Simulation summary

| Compound | Case | Theory | Remark | Result |
|---|---|---|---|---|
| gaseous Ru(CO)2(N2) | name: dicarbonyl(dinitrogen)ruthenium | B2GP-PLYP-D3(BJ)//ωB97X-D3(BJ) | - | ΔE_elec(triplet − singlet) 0.66 eV |
| F-terminated Si(100)-(2×1), one F per dimer atom | etch step (*Si)2(*SiF)Si• + HBr(g) → (*Si)2(*SiF)SiBr + H(g) (the dangling bond taking Br from HBr), in-plane supercell area: 1.18 nm2 | r2SCAN+rVV10 | - | interatomic Si-Br distance in the activated complex (bond made by the reaction) 2.31 Å; r(Br-H) at the TS, bond broken 1.98 Å; lower-bound estimate of the imaginary harmonic frequency at the transition state 322 cm-1 |
| the aqueous cleavage of the Si-C bond of Si(OSiH3)(OH)2-CH3 (a cluster model of a low-k organosilicate) by HF | 3 further explicit waters, etchant at 1 mol/L, associative path | ωB97M-V/SMD//B3LYP-D4 | this method missed its lab check | ΔG‡ at 25 °C (maximum rise in G from the reactants or any prior minimum) 162.5 kJ/mol; log10(k_Eyring/s⁻¹) per bond at 25 °C with 1 mol/L etchant -15.7; log10 of the dilute-limit bimolecular TST rate constant per bond in M⁻¹ s⁻¹ at 25 °C -15.7 |
| Al(C2H5)3Br on the Al/Sc-terminated (111) surface of Al3Sc | - | r2SCAN+rVV10//rev-vdW-DF2 | the same calculation in rev-vdW-DF2 missed its lab check | E_f (vs. Al(s), HBr(g), CH4(g), H2(g)) 1.97 eV |